DFT results

PBE0 run on SnGe3Te4 (space group Cm) finished: calculated direct gap Eg,dir = 1.437 eV
PBE0@PBE run on C (space group Ia-3, no. 206), -1.2% biaxial strain in the (110) plane finished: calculated direct gap Eg,dir = 4.212 eV [lab value: unstrained C (diamond, Fd-3m): smallest direct gap 7.02 eV (single crystal, 295 K, reflectance)]